Simulation summary

Formula; System; Functional; Remark; Stable charge state at the VBM of In0.5Ga0.5As [e]; Stable defect charge state at EF = EC of In0.5Ga0.5As [e]
As dangling bond backed by one each of As, Ga and In, with an O atom added, near the interface of Al2O3 on As-terminated In0.5Ga0.5As(001); 0.9 Å deep in In0.5Ga0.5As, interface 1, top As-terminated In0.5Ga0.5As(001)/Al2O3 interface; DFT-HSE06; "one site in one model; shallow levels aren't counted; a lower structure may be missing; the passivant also bonds to other atoms; the passivant doesn't stay bonded at the defect; the defect moves or rebonds away from this site"; -1; -3